Si(111), with one H on each top Si atom, etch step (*Si)3Si(OH) + H2O(g) + H2O(g) → (*Si)2Si(OH)2 + *SiH + H2O(g) (H2O breaking the Si-Si back bond, with a second H2O as the proton's relay), 1.15 nm² cell by transition-state theory on HSE06-D3(BJ)//r2SCAN+rVV10 with a CCSD(T) cluster correction (remark: r2SCAN+rVV10 missed its lab check on barriers) → log₁₀ of the surface reaction rate constant k (s⁻¹) from the adsorbed state at 25 °C -34.6, log₁₀ of the surface reaction rate constant k (s⁻¹) from the adsorbed state at 250 °C -15.3, log₁₀ of the surface reaction rate constant k (s⁻¹) from the adsorbed state at 600 °C -5.0